[rev-vdW-DF2//r2SCAN+rVV10] Cl-terminated Ge(111) (one Cl per top Ge) with 14.4 O per nm² adsorbed, reaction O(g) → O(surface), 1.25 nm² surface cell (remark: r2SCAN+rVV10 missed its lab check on metals; a rebuilt layer, which a real surface needn't reach): average reaction energy from zero to this coverage = -5.36 eV
[rev-vdW-DF2//r2SCAN+rVV10] initially bare Ir(100), after adsorbing 3.4 F per nm², reaction HF(g) → F(surface) + 1/2 H2(g), 1.18 nm² cell (remark: r2SCAN+rVV10 missed its lab check): average reaction energy from zero to this coverage = -0.04 eV
[r2SCAN+rVV10] Nb(110) + 13.0 O/nm² (adsorbed on the bare surface), reaction 1/2 O2(g) → O(surface), 0.92 nm² surface cell (remark: this method missed its lab check): average reaction energy from zero to this coverage = -4.83 eV, mean differential reaction energy over the coverage step from 9.8 per nm² to this coverage = -4.36 eV
[rev-vdW-DF2//r2SCAN+rVV10] initially bare α-quartz SiO2(0001), closed by siloxane bridges, after replacing 4.9 O per nm² by 2 Cl each, reaction O(surface) + 2 HCl(g) → 2 Cl(surface) + H2O(g), 1.44 nm² cell (remark: not checked against measurements; a rebuilt layer, which a real surface needn't reach): average reaction energy from zero to this coverage = -0.33 eV, mean differential reaction energy over the coverage step from 3.5 per nm² to this coverage = 0.13 eV
[HSE06//r2SCAN+rVV10] originally pristine β-phase Si3N4(10-10) surface that has adsorbed 3.0 HBr per square nanometer, reaction HBr(g) → HBr(surface, split or whole), 1.32 nm² surface cell (remark: not checked against measurements; a rebuilt layer, which a real surface needn't reach): average reaction energy from zero to this coverage = -4.04 eV, mean differential reaction energy over the coverage step from 2.3 per nm² to this coverage = -3.56 eV
[r2SCAN+rVV10] Cl-adsorbed GaAs(110) (θ = 17.7 Cl/nm², initially adsorbate-free surface), reaction 1/2 Cl2(g) → Cl(surface), 1.35 nm² surface cell (remark: this method missed its lab check on metals; a rebuilt layer, which a real surface needn't reach): mean differential reaction energy over the coverage step from 13.3 per nm² to this coverage = -1.05 eV
[RPBE//r2SCAN+rVV10] silicon (110) surface, fully hydrogen-terminated with one H per top Si atom, after adsorbing 2.4 HF per nm², reaction HF(g) → HF(surface, split or whole), 1.25 nm² surface cell (remark: r2SCAN+rVV10 missed its lab check on metals; a rebuilt layer, which a real surface needn't reach): mean differential reaction energy over the coverage step from 1.6 per nm² to this coverage = -0.60 eV
[(RPA+rSE)@PBEsol//r2SCAN+rVV10] hydroxylated MgO(111), with 13.1 bridging OH per nm², after replacing 9.8 OH per nm² by F, reaction OH(surface) + HF(g) → F(surface) + H2O(g), 0.92 nm² cell (remark: not checked against measurements): average reaction energy from zero to this coverage = -0.77 eV